First-principles data

* Hf3FeGa3Ge2 (P-62m): r2SCAN + spin-orbit coupling magnetocrystalline anisotropy energy per unit volume 0.43 MJ/m³, E_MCA 0.40 meV per magnetic atom
* CoPd2Pt6 (P-6m2): r2SCAN + spin-orbit coupling magnetocrystalline anisotropy energy per unit volume 4.01 MJ/m³, E_MCA 3.4 meV per magnetic atom
* Co5RhPt6 (Immm): r2SCAN + spin-orbit coupling magnetocrystalline anisotropy energy per unit volume 7.19 MJ/m³, E_MCA 1.5 meV per magnetic atom, magnetocrystalline anisotropy field μ₀H_A 19 T, magnetic hardness parameter √(K/(μ₀M_s²)) 3.11, theoretical limit of the magnetic energy product (BH)_max 186 kJ/m³
* CuMnIn2Se4 (I-42m): r2SCAN + spin-orbit coupling magnetocrystalline anisotropy energy per unit volume -0.0021 MJ/m³, E_MCA -0.0027 meV per magnetic atom
* Ni8Rh2Zn (C2/m): r2SCAN + spin-orbit coupling magnetocrystalline anisotropy energy per unit volume 0.11 MJ/m³, E_MCA 0.0085 meV per magnetic atom
* CaMnSiO4 (Cmcm): r2SCAN + spin-orbit coupling magnetocrystalline anisotropy energy per unit volume 0.023 MJ/m³, E_MCA 0.013 meV per magnetic atom
* RhPd8Cu2 (C2/m): r2SCAN + spin-orbit coupling magnetocrystalline anisotropy energy per unit volume 0.20 MJ/m³, E_MCA 0.19 meV per magnetic atom, magnetocrystalline anisotropy field μ₀H_A 2.2 T, magnetic hardness parameter √(K/(μ₀M_s²)) 2.24, theoretical limit of the magnetic energy product (BH)_max 10 kJ/m³
* Fe6Ge2C (P4/mmm): r2SCAN + spin-orbit coupling magnetocrystalline anisotropy energy per unit volume 0.16 MJ/m³, E_MCA 0.017 meV per magnetic atom, magnetocrystalline anisotropy field μ₀H_A 0.61 T, magnetic hardness parameter √(K/(μ₀M_s²)) 0.68, theoretical limit of the magnetic energy product (BH)_max 84 kJ/m³
* MnCo2Al3 (P4/mmm): r2SCAN + spin-orbit coupling magnetocrystalline anisotropy energy per unit volume -0.0075 MJ/m³, E_MCA -0.0011 meV per magnetic atom
* Cr2Fe3Rh4 (C2/m): r2SCAN + spin-orbit coupling magnetocrystalline anisotropy energy per unit volume 0.17 MJ/m³, E_MCA 0.026 meV per magnetic atom, magnetocrystalline anisotropy field μ₀H_A 1.0 T, magnetic hardness parameter √(K/(μ₀M_s²)) 1.08, theoretical limit of the magnetic energy product (BH)_max 36 kJ/m³
* NaFeF6 (P4_2nm): r2SCAN + spin-orbit coupling magnetocrystalline anisotropy energy per unit volume -0.0071 MJ/m³, E_MCA -0.0051 meV per magnetic atom
* C6H6MnN4S2 (P2_1/c): r2SCAN + spin-orbit coupling magnetocrystalline anisotropy energy per unit volume 0.0018 MJ/m³, E_MCA 0.0028 meV per magnetic atom
* Sr2TcO4 (I4/mmm): r2SCAN + spin-orbit coupling magnetocrystalline anisotropy energy per unit volume 0.0070 MJ/m³, E_MCA 0.0043 meV per magnetic atom
* Cs2TlVF6 (R-3m): r2SCAN + spin-orbit coupling magnetocrystalline anisotropy energy per unit volume -0.11 MJ/m³, E_MCA -0.14 meV per magnetic atom
* MnAgZn6 (P4/mmm): r2SCAN + spin-orbit coupling magnetocrystalline anisotropy energy per unit volume 0.037 MJ/m³, E_MCA 0.027 meV per magnetic atom, magnetocrystalline anisotropy field μ₀H_A 0.27 T, magnetic hardness parameter √(K/(μ₀M_s²)) 0.62, theoretical limit of the magnetic energy product (BH)_max 24 kJ/m³
* V2MoMnB4 (Pmm2): r2SCAN + spin-orbit coupling magnetocrystalline anisotropy energy per unit volume 0.075 MJ/m³, E_MCA 0.035 meV per magnetic atom
* CrRu (Cmmm): r2SCAN + spin-orbit coupling magnetocrystalline anisotropy energy per unit volume 0.0060 MJ/m³, E_MCA 0.0010 meV per magnetic atom
* CsPbCrCl6 (P312): r2SCAN + spin-orbit coupling magnetocrystalline anisotropy energy per unit volume 0.011 MJ/m³
* ScCo4P2 (P4_2/mnm): r2SCAN + spin-orbit coupling magnetocrystalline anisotropy energy per unit volume -0.41 MJ/m³, E_MCA -0.054 meV per magnetic atom
* V6AuSb (Pm-3): r2SCAN + spin-orbit coupling magnetocrystalline anisotropy energy per unit volume -0.48 MJ/m³, E_MCA -0.060 meV per magnetic atom
* BaFeRuP2 (I-4m2): r2SCAN + spin-orbit coupling magnetocrystalline anisotropy energy per unit volume 0.13 MJ/m³, E_MCA 0.079 meV per magnetic atom
* FeCoGaSi (F-43m): r2SCAN + spin-orbit coupling magnetocrystalline anisotropy energy per unit volume 0.55 MJ/m³, E_MCA 0.15 meV per magnetic atom
* La2YMgFe (P4/mmm): r2SCAN + spin-orbit coupling magnetocrystalline anisotropy energy per unit volume 0.062 MJ/m³, E_MCA 0.057 meV per magnetic atom
* TaVIr2 (P4/mmm): r2SCAN + spin-orbit coupling magnetocrystalline anisotropy energy per unit volume 0.56 MJ/m³, E_MCA 0.21 meV per magnetic atom
* Ca3Fe2N4 (Imm2): r2SCAN + spin-orbit coupling magnetocrystalline anisotropy energy per unit volume 0.12 MJ/m³, E_MCA 0.054 meV per magnetic atom
* Nb2MnNi9 (P4/mmm): r2SCAN + spin-orbit coupling magnetocrystalline anisotropy energy per unit volume -0.20 MJ/m³, E_MCA -0.18 meV per magnetic atom
* Ti4Co5Al (P4/mmm): r2SCAN + spin-orbit coupling magnetocrystalline anisotropy energy per unit volume -0.0060 MJ/m³, E_MCA -0.0010 meV per magnetic atom
* MnRh3Al2 (P4/mmm): r2SCAN + spin-orbit coupling magnetocrystalline anisotropy energy per unit volume -0.28 MJ/m³, E_MCA -0.14 meV per magnetic atom
* ScCo12B6 (R-3m): r2SCAN + spin-orbit coupling magnetocrystalline anisotropy energy per unit volume -0.63 MJ/m³, E_MCA -0.12 meV per magnetic atom
* Sc4HfCo5 (P4/mmm): r2SCAN + spin-orbit coupling magnetocrystalline anisotropy energy per unit volume -0.038 MJ/m³, E_MCA -0.0073 meV per magnetic atom
* InVF6 (P-31c): r2SCAN + spin-orbit coupling magnetocrystalline anisotropy energy per unit volume -0.22 MJ/m³, E_MCA -0.14 meV per magnetic atom
* Mn2NiPd5 (I4/mmm): r2SCAN + spin-orbit coupling magnetocrystalline anisotropy energy per unit volume 0.29 MJ/m³, E_MCA 0.068 meV per magnetic atom, magnetocrystalline anisotropy field μ₀H_A 0.70 T, magnetic hardness parameter √(K/(μ₀M_s²)) 0.58, theoretical limit of the magnetic energy product (BH)_max 213 kJ/m³